Computed values

* Cu2ZnSiS3Se in Cm, (010) surface, 11.1 Å film: r2SCAN IP 5.70 eV
* SrMgAg(100) in Pnma, no. 62, 7.7 Å thick film: PET-MAD-S 1.6 (machine-learned potential) surface formation energy 0.74 J m-2
* Ge5S2Se2Te in R3m, no. 160: AK13 theoretical maximum bandgap in the neighbourhood of the Fermi energy 0.759 eV, theoretical occupied-unoccupied gap 0.759 eV
* Cu2ZnSiS4 in Pmn21: PET-OMat-S+D3(BJ) (machine-learned potential) formation energy per atom -0.62 eV per atom
* CsBeF3(100) in P212121, no. 19, 4.8 Å thick film: sX-LDA IP 9.60 eV
* Ti5Zn4Al(101) in P4/mmm, no. 123, 8.3 Å thick film: r2SCAN mean NN distance 2.708 Å, film thickness t from the outermost nuclear positions 7.650 Å, minimum interatomic distance 2.624 Å
* Fe2NiPt4In in Fmmm: r²SCAN+rVV10 density of electronic states g(E) within roughly 0.4 eV on either side of the Fermi level 0.572 states/eV per atom, spin polarization near EF -49.61 %, maximum local spin moment 3.395 μB
* MgLa2Pd2 in P4/mbm, no. 127, neutral interstitial oxygen atom, 30-atom supercell, referenced to the pure elements: SevenNet-l3i5 (machine-learned potential) energy of formation -4.64 eV